With r²SCAN, we obtain for a Zn atom (neighbours O at 1.90, 1.90 and 1.96 Å; nearest metal Zn at 2.74 Å; 2.41 Å from the defect) at an O vacancy (charge +2; the missing O was bonded to 1 In, 1 Ga and 1 Zn; nearest metals Zn at 2.4 Å, In at 2.9 Å, Ga at 3.2 Å, Ga at 3.3 Å and Ga at 3.4 Å) in amorphous In-Ga-Zn oxide (In:Ga:Zn = 1:3:2) (remark: not checked against measurements; a learned potential made the glass; without the cell's charged background, about 0.2 eV higher per unit of positive charge; with the core hole its sign may differ) an initial-state Zn 1s binding-energy shift (relative to its element's mean in the defect-free film) of 1.13 eV and an initial-state Zn 1s binding-energy shift (relative to the same atom without the defect) of 1.17 eV.
With PW6B95-D3(BJ)//ωB97X-D3(BJ), we obtain for an intermediate species in the vapor-phase ligand exchange of ScBr3 with AlCl3 producing ScBr2Cl and AlBrCl2 (on the singlet surface, new bonds made with the old ones still present) (remark: not checked against measurements) an enthalpy at 298 K relative to the separated reactants of -159.4 kJ/mol.
With ωB97M-V/C-PCM//B3LYP-D4, we obtain for HF<sub>2</sub>⁻-mediated Si–Ge bond scission in the SiGe model cluster SiF<sub>3</sub>-GeH<sub>3</sub> in water (associative pathway, 3 additional explicit waters, etchant concentration 1 mol/L) (remark: this method missed its lab check; ωB97M-V's barriers for Ge and SiGe are far above those from measured etch rates) a Gibbs energy barrier at 25 °C (largest rise from the reactants or any minimum reached first) of 45.6 kJ/mol and a log10 of the Eyring rate per bond in s⁻¹ (25 °C, 1 mol/L of etchant) of 4.8.
With binary-encounter-Bethe (BEB) theory on Hartree-Fock orbitals with an ωB97M-V threshold, we obtain for gaseous SnMe2(NMe2) (name: (dimethylamido)dimethyltin) (remark: not checked against measurements) a total electron-impact ionization cross section at 50 eV of 17.3 Å², a total electron-impact ionization cross section at 70 eV of 18.0 Å², a total electron-impact ionization cross section at 100 eV of 17.3 Å², a total electron-impact ionization cross section at 200 eV of 13.4 Å², a total electron-impact ionization cross section at 500 eV of 7.71 Å² and a total electron-impact ionization cross section at 1000 eV of 4.63 Å².
With LAK + Landauer transport, we obtain for the Σ33 (225)[1-10] symmetric tilt grain boundary in fcc Rh (remark: the same calculation in r2SCAN missed its lab check; a lower structure may exist) a specific resistance of 0.374 fΩ m², a mean electron reflection probability of 47.0 % and a Landauer conductance per area of 1.254 ×10¹⁵ S/m².
Calculations on a 3-atom Sn cluster on bare tetragonal W2N(001), of the β-Mo2N type (unreacted with the surface) with r2SCAN+rVV10 (remark: this method missed its lab check; the program warned about an electronic state; the slab's magnetism may be an artefact; the surface is metastable, as it has a lower form) yield an energy of the heaped or upright form less the flat-lying form of 6.13 eV.
Calculations on HF<sub>2</sub>⁻-mediated Ge–Si bond scission in the SiGe model cluster GeHF<sub>2</sub>-SiH<sub>3</sub> in water (associative pathway, 3 additional explicit waters, etchant concentration 1 mol/L) with LC-ωPBE-D3(BJ)/SMD//B3LYP-D4 (remark: this method missed its lab check; B3LYP-D4 and ωB97M-V disagree, so the saddle may be misplaced; ωB97M-V's barriers for Ge and SiGe are far above those from measured etch rates) yield a Gibbs energy barrier at 25 °C (largest rise from the reactants or any minimum reached first) of 166.7 kJ/mol and a log10 of the Eyring rate per bond in s⁻¹ (25 °C, 1 mol/L of etchant) of -16.4.
Calculations on single-layer PtSe<sub>2</sub> stacked on polar single-layer Ga<sub>2</sub>Se<sub>3</sub> with the α-In<sub>2</sub>Se<sub>3</sub> structure (1×1/1×1 stacking, polar layer strained to match, polarization pointing toward PtSe<sub>2</sub> on its tetrahedral side) with rev-vdW-DF2 (remark: not checked against measurements) yield an interlayer binding energy of 18.10 meV/Å², an interlayer spacing between the facing atomic planes of 3.020 Å and an electrostatic potential step (vacuum above minus below) of 0.890 V.